Calculated properties

With r2SCAN, we obtain for a Si dangling bond backed by two C and one N near the nitrided SiO2/4H-SiC(11-20) interface (0.7 Å into the 4H-SiC from interface 1, Fermi level at the VBM of 4H-SiC, against H2 molecules) (remark: one site in one model; not checked against measurements) a defect formation energy with the hydrogen-passivated site as the starting structure, charge +1 of 0.72 eV, a defect formation energy with the hydrogen-passivated site as the starting structure, charge 0 of 1.63 eV and a defect formation energy with the hydrogen-passivated site as the starting structure, charge -1 of 4.00 eV.
With r2SCAN+rVV10, we obtain for pyridine adsorbed on hydroxylated m-ZrO2(-111), bridging OH coverage 4.5 nm⁻² (1.33 nm² cell) (remark: includes a rearrangement of the surface) a closest N···Zr contact, N of the molecule to Zr of the surface of 2.48 Å and a sum of the Bader net atomic charges over the adsorbed molecule of 0.06 e.
Calculations on gaseous Co(CO)(NO)(NCMe) (name: (acetonitrile)(carbonyl)(nitrosyl)cobalt) with ωB97X-D3(BJ) yield a centre-to-ligand Co–C distance of 1.797 Å, a shortest distance from the central cobalt atom to a ligand nitrogen atom of 1.712 Å, a maximum Co–N distance (central atom to ligand) of 1.993 Å, a smallest ∠(C–Co–N) of 111 °, a maximum C–Co–N valence angle of 120 ° and a θ_N-Co-N of 128 °.
With r2SCAN+rVV10//rev-vdW-DF2, we obtain for the reaction MoCp(CO)* → Mo(Cp)* + CO* on Mo(111) (remark: the same calculation in rev-vdW-DF2 missed its lab check) an intrinsic activation energy of the surface step, from the adsorbed reactant of 0.21 eV.